{"formula": "Zr8N3O2", "sg": "C2/m", "case": "Hf replacing Zr (next to 2 N and 2 O), 1 in every 16 substituted", "xc": "r2SCAN+SOC", "average DOS within approximately ±0.4 eV of the Fermi level [states/eV per atom]": 0.474}
{"formula": "dimolybdenum carbide (Mo2C)", "sg": "P-31m", "xc": "BEEF-vdW", "average DOS within approximately ±0.4 eV of the Fermi level [states/eV per atom]": 0.677}
{"formula": "ZrAlMoN3", "sg": "I4mm", "case": "S replacing N (next to 4 Al, 1 Mo and 1 Zr), 6.67% S substitution", "xc": "LAK", "average DOS within approximately ±0.4 eV of the Fermi level [states/eV per atom]": 0.353}
{"formula": "In3Ga2Te5", "sg": "C2/m", "case": "Zn substituting for Ga, 1 in 6", "xc": "DFT (PBEsol)", "average DOS within approximately ±0.4 eV of the Fermi level [states/eV per atom]": 0.381}
{"formula": "Nb6PdGa", "sg": "Pm-3", "case": "Si replacing Ga, 1 in every 4 substituted", "xc": "BEEF-vdW", "average DOS within approximately ±0.4 eV of the Fermi level [states/eV per atom]": 1.231}
{"formula": "A15 Mo3Ge", "case": "Bi replacing Mo, 1 in every 24 substituted", "xc": "SG4", "average DOS within approximately ±0.4 eV of the Fermi level [states/eV per atom]": 0.548}
{"formula": "Co2FeAl", "sg": "Fm-3m", "case": "Mn substituting for Co, 1 in 16", "xc": "DFT-LDA", "average DOS within approximately ±0.4 eV of the Fermi level [states/eV per atom]": 0.738, "degree of spin polarisation around EF [%]": -23.82, "net spin magnetic moment per cell [Bohr magnetons]": 37.27, "largest on-site spin moment [Bohr magnetons]": 2.654}
{"formula": "Mg2Y2Cu", "sg": "C2/c", "case": "neutral Mg vacancy, 30-atom simulation cell", "xc": "r2SCAN meta-GGA", "average DOS within approximately ±0.4 eV of the Fermi level [states/eV per atom]": 0.821}
{"formula": "ScPt2Si2", "sg": "P4/nmm", "case": "Ta substituting for Sc, 1 in 8", "xc": "optB88-vdW", "average DOS within approximately ±0.4 eV of the Fermi level [states/eV per atom]": 0.395}
{"formula": "Hf2PdSi2", "sg": "P4/mbm", "case": "Ti substituting for Hf, 1 in 12", "xc": "r2SCAN meta-GGA", "average DOS within approximately ±0.4 eV of the Fermi level [states/eV per atom]": 0.329}
{"formula": "BaMg2Au4Zn", "sg": "R-3m", "xc": "WC", "average DOS within approximately ±0.4 eV of the Fermi level [states/eV per atom]": 0.392}
{"formula": "TaWMo2N4", "sg": "C2", "xc": "HSEsol", "average DOS within approximately ±0.4 eV of the Fermi level [states/eV per atom]": 0.422}
{"formula": "Sc4AuZn3", "sg": "P4/mmm", "case": "Li replacing Zn (site 3 of 3), 1 in every 12 substituted", "xc": "r2SCAN meta-GGA", "average DOS within approximately ±0.4 eV of the Fermi level [states/eV per atom]": 0.677}
{"formula": "Sc5SiS4", "sg": "I4/m", "case": "Al replacing Si, 1 in every 4 substituted", "xc": "r2SCAN+rVV10", "average DOS within approximately ±0.4 eV of the Fermi level [states/eV per atom]": 0.397}
{"formula": "manganese aluminum (MnAl)", "sg": "P4/mmm", "case": "Bi replacing Mn, 25% Bi substitution", "xc": "HSE06 hybrid DFT", "average DOS within approximately ±0.4 eV of the Fermi level [states/eV per atom]": 0.395, "degree of spin polarisation around EF [%]": -20.18, "net spin magnetic moment per cell [Bohr magnetons]": 12.52, "largest on-site spin moment [Bohr magnetons]": 4.395}
{"formula": "MgGa", "sg": "P-6m2", "xc": "r2SCAN meta-GGA", "average DOS within approximately ±0.4 eV of the Fermi level [states/eV per atom]": 0.323}